Within rev-vdW-DF2//r²SCAN+rVV10, the reaction Si2H6(g) → SiH3* + SiH3* (dissociative adsorption; the two halves go to the two atoms of one dimer) at whichever two nearby dimer atoms give the lowest path (bare Si and bare Si) on clean Si(001)-2×1 (2.36 nm² cell) (remark: r2SCAN+rVV10 missed its lab check on barriers; a lower path may exist) is found to have an activation energy from the adsorbed state of 0.68 eV, a relative energy of the transition state (zero = separated reactants) of 0.08 eV, an activation energy for the back reaction of 2.44 eV and an overall reaction barrier, maximum energy rise from any state to a subsequent state of 0.68 eV. Within r²SCAN+rVV10, the reaction Ru(C6H6)(chd) → Ru(C6H6)* + chd (with further changes of bonds; Ru(C6H6)(chd) = (benzene)(1,3-cyclohexadiene)ruthenium) on a-Al2O3 with a surface OH coverage of 7.2 per nm² (lateral cell area: 1.11 nm²) (remark: this method missed its lab check on barriers; a lower path may exist; crowded by its periodic images; includes a surface proton's move; one patch of a glass that a learned potential made; other bonds change too; the slab has a lower form) is found to have an activation barrier from the adsorbed state of 2.09 eV. The reaction O-WF5* + AlEt3 → O-WEtF4* + AlEt2F (ligand swap with a co-reactant; following O-H* + WF6 → O-WF5* + HF; the grafted W is bonded to one O of the surface) on α-cristobalite SiO2(101) with 4.9 single silanols per nm² (1.63 nm² cell) was studied in HSE06-D3(BJ)//r²SCAN+rVV10 with a ωB97M-V cluster correction (remark: not checked against measurements; the saddle covers only part of the step), where its activation energy from the adsorbed state equals 0.65 eV, its relative energy of the transition state (zero = separated reactants) equals -0.69 eV, its reverse reaction barrier relative to the adsorbed product state equals 1.54 eV and its overall activation energy, largest rise from any state to a later one, with desorption included equals 1.65 eV. The reaction Zr(NMe2)4 → Zr(NMe2)3* + NMe2* (with further changes of bonds; Zr(NMe2)4 = tetrakis(dimethylamido)zirconium) on hydroxylated m-ZrO2(-111) slab carrying 4.5 bridging OH per nm² (lateral cell area: 1.33 nm²) was studied in rev-vdW-DF2//r²SCAN+rVV10 (remark: r2SCAN+rVV10 missed its lab check on barriers; a lower path may exist; includes a rearrangement of the surface), where its activation barrier from the adsorbed state equals 1.39 eV. The reaction SiH4(g) → SiH3* + H* (dissociative adsorption) at the two atoms of one dimer (bare Si and bare Si) on clean Si0.5Ge0.5(001)-2×1 (2.46 nm² cell) was studied in r²SCAN+rVV10 (remark: this method missed its lab check on barriers; one random arrangement of the alloy), where its activation energy from the adsorbed state equals 0.40 eV, its relative energy of the transition state (zero = separated reactants) equals -0.12 eV, its activation energy for the back reaction equals 2.09 eV and its overall reaction barrier, maximum energy rise from any state to a subsequent state equals 0.40 eV. Within r²SCAN+rVV10, the reaction Si-O + HF → Si-F + H-O of one molecule with one Si-O bond in a-MgSiO3 (scission of one typical 1.62 Å bond, first shell of attacked Si: 4 O, of departing O: 1 Si + 2 Mg, O-centered angles involving this bond 98° and 130°) (remark: barely checked against measurements; a learned potential made the glass; other bonds change too; probably about 0.2 eV too low, to judge by coupled cluster on molecules; the search is unsure in glasses with a metal; the highest of 2 saddles; includes the molecule's move from another atom, where it may react more easily) is found to have an energy barrier relative to the most stable pre-reaction complex at the bond of 2.54 eV. Within HSE06-D3(BJ)//r²SCAN+rVV10, the reaction RuO2(μ-O)2* + H2 → RuHO(OH)(μ-O)2* on amorphous Si3N4 with 4.3 NH2 and 4.3 NH per nm², carrying the product of RuO4 → RuO4* (with new covalent bonds) (1.16 nm² cell) (remark: not checked against measurements; a spin crossing wasn't calculated; its edge-sharing tetrahedra may be unusually reactive; one patch of a glass that a learned potential made; the precursor's own reaction is doubtful; the slab has a lower form) is found to have an activation barrier from the adsorbed state of 0.77 eV and a ΔETS (vs. separated reactants) of 0.67 eV. Within HSE06-D3(BJ)//r²SCAN+rVV10, the reaction C2H5S* + H* → EtSH at a full inhibitor layer of ethanethiol (bound by EtSH + OH* → C2H5S* + H2O; 3.3 per nm²) on a-HfO2 with a surface OH coverage of 6.7 per nm² (lateral cell area: 1.19 nm²) (remark: r2SCAN+rVV10 missed its lab check on layers' densities and losses; one patch of a glass that a learned potential made; the reference surface relaxed to a lower form) is found to have an activation energy barrier of 0.90 eV, a reaction energy with products adsorbed of 0.89 eV, an energy change of reaction, with the gaseous product released from the surface of 2.50 eV and an energy cost of desorbing the volatile by-product of 1.62 eV. The reaction Cl* + H* → HCl(g) (recombinative desorption) at the two atoms of one dimer (Si-Cl and Sn-H) on otherwise H-covered Si(001)-2×1 (2.36 nm² cell) was studied in r²SCAN+rVV10 (remark: this method missed its lab check on barriers), where its reaction barrier equals 2.02 eV, its reverse reaction barrier relative to the adsorbed product state equals 0.02 eV and its overall activation energy, largest rise from any state to a later one, with desorption included equals 2.33 eV. The reaction O-Hf(NMe2)3* + H2O → O-Hf(NMe2)2(OH)* + HNMe2 (co-reactant's ligand exchange; following O-H* + Hf(NMe2)4 → O-Hf(NMe2)3* + HNMe2; the grafted Hf is bonded to one O and one OH of the surface) on OH-terminated amorphous InGaZnO4 (6.9 OH/nm²) (1.16 nm² slab cell) was studied in r²SCAN+rVV10 (remark: this method missed its lab check on barriers; a barrierless path may exist; a higher saddle may lie on the way; one patch of a glass that a learned potential made; other bonds change too; the saddle covers only a later part of the step), where its activation energy relative to the initial point of the path equals 0.02 eV, its relative energy of the transition state (zero = separated reactants) equals -1.18 eV, its reverse reaction barrier relative to the adsorbed product state equals 0.66 eV and its overall activation energy, largest rise from any state to a later one, with desorption included equals 0.90 eV. Within HSE06-D3(BJ)//r²SCAN+rVV10 with a CCSD(T) cluster correction, the etch step (*Ge)3GeCl + H2O(g) → (*Ge)3Ge(OH) + HCl(g) (H2O replacing Cl) on slab of Ge(111) whose top-layer atoms are each capped with one Cl (periodic slab with a lateral area of 1.25 nm²) (remark: r2SCAN+rVV10 missed its lab check on barriers) is found to have an activation energy from the adsorbed state of 1.08 eV, a transition state energy ETS referenced to the free reactants of 0.98 eV, an activation energy of the reverse reaction starting from the adsorbed products of 0.68 eV and an overall activation energy (maximum energy rise from any state to any later state, desorption included) of 1.08 eV. The reaction Ru(dmbd)(CO)3 → Ru(dmbd)(CO)2* + CO* (Ru(dmbd)(CO)3 = tricarbonyl(2,3-dimethylbutadiene)ruthenium) on Mo(110)-(2×1)-O (0.5 ML, threefold hollow sites) (lateral cell area: 1.12 nm²) was studied in optB88-vdW//r²SCAN+rVV10 (remark: r2SCAN+rVV10 missed its lab check on barriers; includes a rearrangement of the surface), where its activation barrier from the adsorbed state equals 0.22 eV. Within optB88-vdW//r²SCAN+rVV10, the reaction O-H* + MoOCl4 → O-MoOCl3* + HCl on amorphous Si2N2O with 1.7 NH2, 3.4 OH and 3.4 NH per nm² (1.18 nm² cell) (remark: r2SCAN+rVV10 missed its lab check on barriers; its edge-sharing tetrahedra may be unusually reactive; one patch of a glass that a learned potential made; the slab has a lower form) is found to have an activation barrier from the adsorbed state of 0.42 eV and a ΔETS (vs. separated reactants) of -0.79 eV.